Task: estimate the r2SCAN0 result for NaPF6 [R-3].
Answer: total magnetic moment per atom 0.0 Bohr magnetons per atom